DFT results

Calculations on hexagonal HgMoF6 (mercury molybdenum fluoride) (P6_3/mmc, #194) with DFT (PBEsol) yield a volume of 19.7 Å³ per atom.
With DFT (PBEsol), we obtain for orthorhombic Pt-Cu-Al compound Pt5Cu2Al7 (Cmmm, #65) (-1.6% biaxial strain parallel to (001)) a volume of 13.8 Å³ per atom.